Simulation summary

We ran HSE on Ti<sub>V</sub> (next to 4 Al, 1 Mn and 9 V) in tetragonal V<sub>4</sub>MnAl (P4/mmm, #123) (1 in 16) and found that its average DOS within approximately ±0.4 eV of the Fermi level is 0.670 states/eV per atom.

We ran HSE on monoclinic Tl<sub>2</sub>Se<sub>5</sub> (C2/m, #12) and found that its average volume per atom is 29.0 Å³ per atom.

We ran LDA on In<sub>Cd</sub> (site 2 of 2) in monoclinic ordered Cd<sub>0.6</sub>Hg<sub>0.4</sub>Se (Cm, #8) (1 in 9) (remark: doubtful: it includes the strain energy of another functional's geometry) and found that its substitutional energy is 0.36 eV.

When orthorhombic bismuth trifluoride(100) (Pnma, #62) (9.8 Å film) is calculated with HSE, the calculated bandgap energy is 5.97 eV.

We ran r²SCAN+rVV10 on Mo<sub>In</sub> in trigonal InSiTe<sub>3</sub> (P-31m, #162) (1 in 6) and found that its lattice parameter a is 7.062 Å, its c is 7.229 Å, its average distance from the dopant site to its 6 nearest neighbors is 2.856 Å and its ΔV/V (per-atom volumes) is -0.964 %.

We ran LDA on InGaAl8As4Sb6 (Pm) and found that its mixing energy relative to InAl<sub>4</sub>As<sub>2</sub>Sb<sub>3</sub> and GaAl<sub>4</sub>As<sub>2</sub>Sb<sub>3</sub> in the R3m structure is 0.334 meV/atom.

We ran GGA-PBEsol on the (110) surface of Ti2NbSn (Ama2) (10.7 Å film) and found that its E<sub>surf</sub> is 1.89 J/m².

We ran r²SCAN on rhombohedral ordered Mg<sub>0.2</sub>Cd<sub>0.6</sub>Zn<sub>0.2</sub>Te(11-20) (R3m, #160) (6.8 Å film) and found that its mean nearest-neighbor separation is 2.727 Å, its slab thickness between the outermost nuclei is 5.051 Å and its closest atom–atom distance is 2.586 Å.

When tetragonal Sc<sub>4</sub>AgZn(110) (P4/mmm, #123) (9.2 Å film) is calculated with HSE, the calculated bandgap energy is 0.00 eV.

When tetragonal ordered Ga<sub>0.5</sub>Al<sub>0.5</sub>Bi(110) (I-42d, #122) (9.0 Å film) is calculated with MS-B86bl, the EA is 3.66 eV.

We ran HSE12s on tetragonal Ru<sub>2</sub>NiCuAl<sub>4</sub>(100) (I4mm, #107) (4.0 Å film) (remark: doubtful: it includes the strain energy of another functional's geometry) and found that its E<sub>surf</sub> is 2.14 J/m².

When monoclinic YHOSe(100) (P2<sub>1</sub>/m, #11) (10.3 Å film) is calculated with GGA-PBEsol, the E<sub>surf</sub> is 0.51 J/m².